We ran DFT-HSE06 on rhombohedral BaGa2Al2O7 (R32, rhombohedral) (remark: doubtful) and found that its harmonic average of the effective mass of holes over crystal directions is 5.598 mₑ.
We ran DFT-PBEsol on trigonal BeZn2Se2Te (P3m1, trigonal) and found that its harmonic average of the effective mass of holes over crystal directions is 0.294 mₑ.
When Ba2PbTiO6 (Fm-3m) (+3% biaxial strain in the (001) plane) is calculated with GLLB-SC, the harmonic average of the effective mass of holes over crystal directions is 1.553 mₑ.
We ran DFT-r2SCAN on Sb3P5O14 (P-1) (remark: doubtful) and found that its harmonic average of the effective mass of holes over crystal directions is 3.536 mₑ.
When Ga3B3As4P2 (P3m1) is calculated with DFT (LDA) (remark: doubtful: the gap is so narrow that the bands may be inverted), the harmonic average of the effective mass of holes over crystal directions is 0.235 mₑ.
When InGa6P7 (I-4m2) (+2% biaxial strain in the (110) plane, other dimensions held) is calculated with DFT-r2SCAN, the harmonic average of the effective mass of holes over crystal directions is 0.228 mₑ, the strain energy is 9.321 meV atom⁻¹ and the mean biaxial stress (tension positive) is 3.575 GPa.
When rhombohedral MgHg2Zn2Se5 (R3m, rhombohedral) is calculated with DFT-r2SCAN, the harmonic average of the effective mass of holes over crystal directions is 0.179 mₑ, the Hill-averaged shear modulus G_H is 18.33 GPa, the VRH-averaged elastic modulus E is 49.43 GPa, the elastic tensor component C11 is 77.73 GPa and the elastic tensor component C12 is 41.77 GPa.
We ran r²SCAN+rVV10 on CH8N4O4S (P-1) (remark: doubtful) and found that its harmonic average of the effective mass of holes over crystal directions is 4.533 mₑ.